Simulation summary

crystal & symmetry & system & functional & remark & result \\
\hline
Ag5ZnIn & P4/mmm, No. 123 & point defect In_i^0, 28-atom simulation cell, with respect to the elemental phases & MACE-MPA-0 (machine-learned potential) & doubtful: a label or description may not fit the structure that was computed & ΔEf -0.4 eV \\
HfTi2SnS8 & C2/m, No. 12 & point defect As_S (next to 1 Hf and 2 Ti), 1 in every 32 substituted & BEEF-vdW & - & mean density of states in a window of roughly ±0.4 eV centred on EF 0.256 states/eV per atom \\
Mg5Rh4Pd & P4/mmm & (110) surface, 4.4 Å film & MS1 & - & WF 3.8 eV \\
Ga5Al2P7 & R3m, No. 160 & point defect V_Ga^0 (site 5 of 5), simulation box of 42 atoms & r2SCAN+D3(BJ)-ATM & - & calculated largest gap near EF 1.265 eV; calculated occupied-unoccupied gap 0.000 eV \\
YCuAl & P-62m, No. 189 & - & DFT (r2SCAN) & - & E_form -0.5 eV atom⁻¹ \\
ordered Mg0.25Cd0.75Te & P-43m, No. 215 & - & AM05 & - & calculated largest gap near EF 1.169 eV; calculated occupied-unoccupied gap 1.169 eV \\
CsYCdBr6 & P312 & - & r2SCAN+SOC & - & electron band mass 0.72 m0 \\
TiMo5Ir2 & P-4m2, No. 115 & point defect V_Ti^0, simulation box of 32 atoms & DFT (r2SCAN) & - & mean density of states in a window of roughly ±0.4 eV centred on EF 0.909 states/eV per atom \\